Q: What does MACE-MPA-0 (machine-learned potential) give for Na3Ag3O2I2 (space group P-4m2)?
A: The enthalpy of formation is -0.83 eV per atom.

Q: What does PBEsol give for the V-Co compound V13Co3 (space group No. 123)?
A: The enthalpy of formation is -0.12 eV per atom.